Computed values

1. spinel ZnGa2O4 (space group Fd-3m), +0.8% uniaxial strain along [001]: RS-DDH calculated band gap 4.9 eV
2. AlKTe2 (space group #84), biaxially strained by -1.5% in the (001) plane: rVV10 calculated band gap 1.7 eV
3. CrZn (space group #129), in the unit cell of CrAl: r2SCAN calculated band gap 0.0 eV
4. Fe2Ga5InSc8 (space group #139): HSE06 calculated band gap 0.0 eV
5. SrAg6Si2 (space group P4/mmm): SCAN calculated band gap 0.0 eV
6. Al2GeMgN4 (space group #121): DD-r2SCANH calculated band gap 5.5 eV
7. In2Pd3 (space group #164): HSE06 calculated band gap 0.0 eV
8. STeZn2 (space group #160): AM05 calculated band gap 0.5 eV [measured: ZnS0.5Te0.5 (alloy): band gap 2.36 eV]
9. Al3Se4 (space group #166), in the unit cell of In3Se4: rev-vdW-DF2 calculated band gap 0.0 eV
10. ReFeCoGe (space group F-43m): HISS calculated band gap 0.0 eV
11. C2CsPdRb (space group #156): OFR2 calculated band gap 1.6 eV
12. Ge2Nb2W (space group #127): r2SCAN+SOC calculated band gap 0.0 eV
13. Te2W (space group #187), biaxially strained by -0.5% in the (0001) plane: HSE06 calculated band gap 1.4 eV [measured: Te2W (1T'): band gap 0.06 eV (monolayer, film, epitaxial, approximate, spin-orbit gap, STS and ARPES)]
14. F4HLi5 (space group #166), biaxially strained by +3% in the (0001) plane: HSE06 calculated band gap 6.4 eV
15. GeMnO2 (space group #36), biaxially strained by +2% in the (010) plane: SCAN+rVV10 calculated band gap 1.1 eV
16. AlAu4Ga3Zr4 (space group #215), uniaxial [001] strain of +3%: r2SCANh calculated band gap 1.1 eV
17. La6Pb2Si (space group #38): HSE06 calculated band gap 0.0 eV
18. Cl2O2Se (space group #43), at 2 GPa: rev-vdW-DF2 calculated band gap 1.8 eV
19. SeSn3Te4Zn2 (space group #160): HSE06 calculated band gap 0.0 eV
20. RbSnTe2 (space group #140), in the unit cell of KSnTe2: HLE17 calculated band gap 0.0 eV
21. MoN2Ta3 (space group #156), biaxially strained by +1.5% in the (0001) plane: HISS+SOC calculated band gap 0.0 eV
22. MgO (space group #221), at 8 GPa: HSE06 calculated band gap 4.7 eV [measured: MgO (magnesia, Fm-3m) at ambient pressure: band gap 7.8 eV]
23. BiBr3 (space group P21/c), -1% uniaxial strain along [010]: PBE0@PBE calculated band gap 4.1 eV
24. O2Si (space group #14): HSE06 calculated band gap 7.4 eV [measured: O2Si (quartz, P3121): band gap 9.0 eV (approximate)]
25. HNa2PSe4 (space group #1), in the unit cell of Cu2HPSe4: GW (G0W0 from r2SCAN) calculated band gap 2.8 eV
26. chalcopyrite MgP2Si, uniaxial [100] strain of +1%: MVS calculated band gap 1.8 eV [measured: unstrained MgP2Si (chalcopyrite, I-42d): band gap 2.03 eV (298 K, pseudodirect, E perpendicular to c, photoconductivity)]
27. gamma-CMo (space group #187), uniaxial [1-100] strain of +2%, laterally clamped: BEEF-vdW calculated band gap 0.0 eV [measured: unstrained CMo (phase not stated): band gap 0 eV (a metal, no gap)]
28. C4Ge3Sn (space group #6): vdW-DF2 calculated band gap 0.0 eV
29. CuNaS (space group #63): PBEsol calculated band gap 0.3 eV
30. L10 FePt, [110]–[001] shear strain: +4.5%: r2SCAN calculated band gap 0.0 eV
31. Na2Zn2GeSn (space group P-6m2): HSE06 calculated band gap 0.0 eV
32. AgMnO5P (space group #2): HSE06 calculated band gap 1.1 eV